Calculated properties

| Formula | Symmetry | Method | Result |
|---|---|---|---|
| C14 SrMg₂ | P6₃/mmc, No. 194 | r²SCAN | width of the photon-energy interval showing hyperbolic behaviour 0.00 eV; C* (CIE L*C*h) 9; lightness L* 87; CIELAB a* 8; color coordinate b* 4; minimum plasma frequency over polarization directions 3.45 eV |
| NaIr₂B₂ | Fddd, No. 70 | r²SCAN | width of the photon-energy interval showing hyperbolic behaviour 0.25 eV; C* (CIE L*C*h) 1; lightness L* 72; CIELAB a* 0.00; color coordinate b* -1; minimum plasma frequency over polarization directions 2.31 eV |
| Y₂MgGa₂ | P4/mbm, No. 127 | r²SCAN | width of the photon-energy interval showing hyperbolic behaviour 0.00 eV; C* (CIE L*C*h) 2; lightness L* 74; minimum plasma frequency over polarization directions 2.85 eV; negative of the ratio of the real to the imaginary part of the permittivity at 250 nm 0.30; reflectance R at λ = 250 nm 44 % |
| Sr₃CrN₃ | P6₃/m, No. 176 | r²SCAN | width of the photon-energy interval showing hyperbolic behaviour 0.23 eV; C* (CIE L*C*h) 7; lightness L* 59; CIELAB a* -5; color coordinate b* 5; integrated solar absorptance A_sol of an optically flat surface 76 % |
| Heusler ScPd₂In | - | r²SCAN | width of the photon-energy interval showing hyperbolic behaviour 0.00 eV; C* (CIE L*C*h) 12; lightness L* 65; CIELAB a* 12; color coordinate b* 0.00; minimum plasma frequency over polarization directions 5.90 eV |
| LuThSb₂Te₂ | P4mm, No. 99 | r²SCAN+rVV10 | width of the photon-energy interval showing hyperbolic behaviour 0.89 eV; C* (CIE L*C*h) 8; lightness L* 66; CIELAB a* 3; color coordinate b* -7; minimum plasma frequency over polarization directions 0.81 eV |
| Lu₃Si₅ | P6̄2m, No. 189 | r²SCAN | width of the photon-energy interval showing hyperbolic behaviour 0.00 eV; C* (CIE L*C*h) 2; lightness L* 80; CIELAB a* 0.00; color coordinate b* -2; minimum plasma frequency over polarization directions 3.73 eV |
| TaC | P6₃/mmc, No. 194 | r²SCAN | width of the photon-energy interval showing hyperbolic behaviour 0.00 eV; C* (CIE L*C*h) 8; lightness L* 80; CIELAB a* -3; color coordinate b* 7; minimum plasma frequency over polarization directions 3.29 eV |
| MgBi | P4/nmm | r²SCAN | width of the photon-energy interval showing hyperbolic behaviour 0.00 eV; C* (CIE L*C*h) 5; lightness L* 81; CIELAB a* 1; color coordinate b* -5; minimum plasma frequency over polarization directions 5.08 eV |
| Th₂SeS₂ | C2/m, No. 12 | r²SCAN | width of the photon-energy interval showing hyperbolic behaviour 0.00 eV; C* (CIE L*C*h) 16; lightness L* 43; CIELAB a* 10; color coordinate b* -13; minimum plasma frequency over polarization directions 2.41 eV |
| CaZn₂Al₃ | P6/mmm, No. 191 | r²SCAN | width of the photon-energy interval showing hyperbolic behaviour 0.00 eV; C* (CIE L*C*h) 5; lightness L* 85; CIELAB a* 4; color coordinate b* -3; minimum plasma frequency over polarization directions 6.53 eV |
| Mg3Au2 | P4/mbm | r²SCAN | width of the photon-energy interval showing hyperbolic behaviour 0.00 eV; C* (CIE L*C*h) 3; lightness L* 94; CIELAB a* 1; color coordinate b* 3; minimum plasma frequency over polarization directions 6.64 eV |
| Ba₂Sr₃Zn₇ | P6̄2m, No. 189 | r²SCAN | width of the photon-energy interval showing hyperbolic behaviour 0.00 eV; C* (CIE L*C*h) 16; lightness L* 86; CIELAB a* 0.00; color coordinate b* 16; minimum plasma frequency over polarization directions 1.50 eV |
| Li₂Mg₂In | R3̄m, No. 166 | r²SCAN | width of the photon-energy interval showing hyperbolic behaviour 0.00 eV; C* (CIE L*C*h) 2; lightness L* 89; CIELAB a* -1; color coordinate b* -1; minimum plasma frequency over polarization directions 5.11 eV |
| Th₃CO | P3m1, No. 156 | r²SCAN | width of the photon-energy interval showing hyperbolic behaviour 0.00 eV; C* (CIE L*C*h) 7; lightness L* 78; CIELAB a* 0.00; color coordinate b* 7; minimum plasma frequency over polarization directions 2.77 eV |
| VWP2 | P-3m1 | r²SCAN | width of the photon-energy interval showing hyperbolic behaviour 0.00 eV; C* (CIE L*C*h) 4; lightness L* 77; CIELAB a* -1; color coordinate b* 4; minimum plasma frequency over polarization directions 3.85 eV |